Calculated properties

LDA gives the (001) surface of Ba2PdGa2 in C2/m (10.6 Å film) a vacuum work function of 1.89 eV.
HSE06 gives Sr2FeNiO6 in Fm-3m (remark: doubtful) a spin polarization P close to the Fermi level of 68.42 %.
r2SCAN+rVV10 gives RbNiC2N2Br in I4/mmm a theoretical widest band gap in the vicinity of the Fermi level of 1.415 eV and a theoretical HOMO-LUMO gap of 1.415 eV.
HSE06 gives SnIn$_3$Ag$_2$Zr$_2$ in Fmmm, #69 a bulk modulus B of 95 GPa.
HSE06 predicts that the (11$\bar{2}$0) YFrO$_2$ surface in P6$_3$/mmc, #194 (8.9 Å film) has a VBM depth below vacuum of 3.26 eV.
r2SCAN+rVV10+SOC gives In$_2$Zn$_2$YLa in P$\bar{3}$m1, #164 a theoretical energy gap of 0.00 eV.
r2SCAN+rVV10 gives Ir incorporated on the In sublattice (site 2 of 2) in γ-InSe in R3m, #160 (1 in 14) a ΔE$_{sub}$ of 3.13 eV.
PET-OMat-S (machine-learned potential) gives CuZn$_3$Mg$_2$Sr$_2$Si$_4$ in Cm, #8 a mean atomic volume of 19.9 Å^3/atom.